First-principles data

- N-decorated O vacancy near the interface of amorphous SiO2 on amorphous InGaZnO4, d_int = 2.2 Å (in a-InGaZnO4, from interface #1): DFT-r2SCAN (remark: one site in one model; the glass itself may hold the carrier; includes a wider rearrangement of the stack; the same calculation in HSE06 missed its lab check) defect level (+2/-1) above E_V of a-InGaZnO4 0.92 eV
- oxygen vacancy (V_O) close to the interface between amorphous Al2O3 and amorphous InGaZnO4, at a depth of 2.5 Å in amorphous InGaZnO4 from interface 2, with 1 Ga, 2 In and 1 Zn nearest neighbors: HISS (remark: one site in one model; one charge is only metastable; the glass itself may hold the carrier; a nearby site is lower; a lower state of another sort isn't counted; a lower structure may be missing; the same calculation in HSE06 missed its lab check) defect level (+2/+1) above E_V of a-InGaZnO4 4.04 eV